| Crystal | Space group | Case | Functional | Result |
|---|---|---|---|---|
| AlGaS₃ | Cc | gap: HSE06, wavelength: 589, thickness: 500 | r2SCAN with independent particles and HSE06's gap | spread of the onset of absorption between polarisations 0.44 eV; absorption coefficient at 589 nm 0.00 per μm; limiting solar efficiency of a film 500 nm thick 1.5 %; electronic permittivity by independent particles 4.98; Abbe number 19.3 |
| Zn4Se3S | P-43m | gap: G0W0, wavelength: 589, thickness: 500 | r2SCAN with independent particles and G0W0's gap | spread of the onset of absorption between polarisations 0.00 eV; absorption coefficient at 589 nm 0.00 per μm; limiting solar efficiency of a film 500 nm thick 5.6 %; electronic permittivity by independent particles 5.64; Abbe number 14.2 |
| ilmenite-type manganese metagermanate | - | gap: HSE06, wavelength: 589, thickness: 500 | r2SCAN with independent particles and HSE06's gap | spread of the onset of absorption between polarisations 0.36 eV; absorption coefficient at 589 nm 0.00 per μm; limiting solar efficiency of a film 500 nm thick 0.2 %; electronic permittivity by independent particles 3.77; Abbe number 38.6 |
| MgCu₂SiSe₄ | Pmn2₁ | gap: HSE06, wavelength: 589, thickness: 500 | r2SCAN+rVV10 with independent particles and HSE06's gap | spread of the onset of absorption between polarisations 0.19 eV; absorption coefficient at 589 nm 0.00 per μm; limiting solar efficiency of a film 500 nm thick 15.4 %; electronic permittivity by independent particles 6.59 |
| sulvanite NbCu₃Te₄ | P4̄3m | gap: HSE06, wavelength: 589, thickness: 500 | r2SCAN+rVV10 with independent particles and HSE06's gap | spread of the onset of absorption between polarisations 0.00 eV; absorption coefficient at 589 nm 1.37 per μm; limiting solar efficiency of a film 500 nm thick 14.3 %; electronic permittivity by independent particles 9.92 |
| orthorhombic TiY₂O₅ | - | gap: HSE06, wavelength: 589, thickness: 500 | r2SCAN with independent particles and HSE06's gap | spread of the onset of absorption between polarisations 0.29 eV; absorption coefficient at 589 nm 0.00 per μm; limiting solar efficiency of a film 500 nm thick 0.0 %; electronic permittivity by independent particles 3.86; Abbe number 38.2 |
| BaCs₂P₂O₇ | P2₁/c | gap: G0W0, wavelength: 589, thickness: 500 | r2SCAN+rVV10 with independent particles and G0W0's gap | spread of the onset of absorption between polarisations 0.34 eV; absorption coefficient at 589 nm 0.00 per μm; limiting solar efficiency of a film 500 nm thick 0.0 %; electronic permittivity by independent particles 2.51; Abbe number 89.3 |
| SnIn₂ZnO₆ | Ibca | gap: HSE06, wavelength: 589, thickness: 500 | r2SCAN with independent particles and HSE06's gap | spread of the onset of absorption between polarisations 0.05 eV; absorption coefficient at 589 nm 0.00 per μm; limiting solar efficiency of a film 500 nm thick 1.3 %; electronic permittivity by independent particles 3.86 |
| ZrCuSiAs-type ZnLaAsO | P4/nmm | gap: HSE06, wavelength: 589, thickness: 500 | r2SCAN with independent particles and HSE06's gap | spread of the onset of absorption between polarisations 0.61 eV; absorption coefficient at 589 nm 0.03 per μm; limiting solar efficiency of a film 500 nm thick 6.1 %; electronic permittivity by independent particles 8.64 |
| Cu2CdSiSe4 | Pmn21 | gap: HSE06, wavelength: 589, thickness: 500 | r2SCAN with independent particles and HSE06's gap | spread of the onset of absorption between polarisations 0.16 eV; absorption coefficient at 589 nm 3.81 per μm; limiting solar efficiency of a film 500 nm thick 26.6 %; electronic permittivity by independent particles 7.11 |
| LiRb₂PO₄ | Cmc2₁ | gap: HSE06, wavelength: 589, thickness: 500 | r2SCAN+rVV10 with independent particles and HSE06's gap | spread of the onset of absorption between polarisations 0.13 eV; absorption coefficient at 589 nm 0.00 per μm; limiting solar efficiency of a film 500 nm thick 0.0 %; electronic permittivity by independent particles 2.50; Abbe number 77.2 |
| CdSb₂Se₄ | C2/m | gap: HSE06, wavelength: 589, thickness: 500 | r2SCAN with independent particles and HSE06's gap | spread of the onset of absorption between polarisations 0.26 eV; absorption coefficient at 589 nm 10.06 per μm; limiting solar efficiency of a film 500 nm thick 23.1 %; electronic permittivity by independent particles 11.26 |
| TlCu₇P₁₆ | P1 | gap: HSE06, wavelength: 589, thickness: 500 | r2SCAN with independent particles and HSE06's gap | spread of the onset of absorption between polarisations 0.06 eV; absorption coefficient at 589 nm 23.20 per μm; limiting solar efficiency of a film 500 nm thick 11.7 %; electronic permittivity by independent particles 14.98 |
| AlMnSiO₅ | Pnnm | gap: HSE06, wavelength: 589, thickness: 500 | r2SCAN+U with independent particles and HSE06's gap | spread of the onset of absorption between polarisations 0.06 eV; absorption coefficient at 589 nm 0.00 per μm; limiting solar efficiency of a film 500 nm thick 0.0 %; electronic permittivity by independent particles 3.03; Abbe number 30.7 |
| BaGe2O5 | Cmce | gap: HSE06, wavelength: 589, thickness: 500 | r2SCAN with independent particles and HSE06's gap | spread of the onset of absorption between polarisations 0.65 eV; absorption coefficient at 589 nm 0.00 per μm; limiting solar efficiency of a film 500 nm thick 0.0 %; electronic permittivity by independent particles 3.57; Abbe number 45.4 |
| Hf₆Sr₂₄O₃₅Te | P1 | gap: HSE06, wavelength: 589, thickness: 500 | r2SCAN with independent particles and HSE06's gap | spread of the onset of absorption between polarisations 0.44 eV; absorption coefficient at 589 nm 0.00 per μm; limiting solar efficiency of a film 500 nm thick 0.0 %; electronic permittivity by independent particles 3.73; Abbe number 31.2 |
| Mg₃TeO₆ (magnesium orthotellurate) | R3̄ | gap: HSE06, wavelength: 589, thickness: 500 | r2SCAN with independent particles and HSE06's gap | spread of the onset of absorption between polarisations 0.20 eV; absorption coefficient at 589 nm 0.00 per μm; limiting solar efficiency of a film 500 nm thick 0.0 %; electronic permittivity by independent particles 3.03; Abbe number 53.4 |
| InO(OH) (indium oxyhydroxide) | Pmn2₁ | gap: HSE06, wavelength: 589, thickness: 500 | r2SCAN with independent particles and HSE06's gap | spread of the onset of absorption between polarisations 0.38 eV; absorption coefficient at 589 nm 0.00 per μm; limiting solar efficiency of a film 500 nm thick 0.7 %; electronic permittivity by independent particles 3.54; Abbe number 31.7 |
| Ruddlesden-Popper Ti₂Ca₃O₇ | - | gap: HSE06, wavelength: 589, thickness: 500 | r2SCAN with independent particles and HSE06's gap | spread of the onset of absorption between polarisations 0.41 eV; absorption coefficient at 589 nm 0.00 per μm; limiting solar efficiency of a film 500 nm thick 0.0 %; electronic permittivity by independent particles 4.43; Abbe number 23.5 |
| CaGaO₄B | Ccc2 | gap: HSE06, wavelength: 589, thickness: 500 | r2SCAN with independent particles and HSE06's gap | spread of the onset of absorption between polarisations 0.21 eV; absorption coefficient at 589 nm 0.00 per μm; limiting solar efficiency of a film 500 nm thick 0.0 %; electronic permittivity by independent particles 2.64; Abbe number 58.0 |
| 3R-copper indium oxide | - | gap: HSE06, wavelength: 589, thickness: 500 | r2SCAN with independent particles and HSE06's gap | spread of the onset of absorption between polarisations 0.31 eV; absorption coefficient at 589 nm 0.00 per μm; limiting solar efficiency of a film 500 nm thick 2.6 %; electronic permittivity by independent particles 4.29 |
| Mo₂Ba₃O₉ | R3̄c | gap: HSE06, wavelength: 589, thickness: 500 | r2SCAN with independent particles and HSE06's gap | spread of the onset of absorption between polarisations 0.07 eV; absorption coefficient at 589 nm 0.00 per μm; limiting solar efficiency of a film 500 nm thick 0.0 %; electronic permittivity by independent particles 4.39; Abbe number 27.6 |
| MnB₂O₄ | P2₁/c | gap: HSE06, wavelength: 589, thickness: 500 | r2SCAN+U with independent particles and HSE06's gap | spread of the onset of absorption between polarisations 0.05 eV; absorption coefficient at 589 nm 0.00 per μm; limiting solar efficiency of a film 500 nm thick 0.0 %; electronic permittivity by independent particles 3.09; Abbe number 74.7 |
| Al₁₅InCu₁₆Se₂₄S₈ | P1 | gap: own, wavelength: 589, thickness: 500 | r2SCAN with independent particles and B3LYP's gap | spread of the onset of absorption between polarisations 0.19 eV; absorption coefficient at 589 nm 0.00 per μm; limiting solar efficiency of a film 500 nm thick 10.5 %; electronic permittivity by independent particles 5.83 |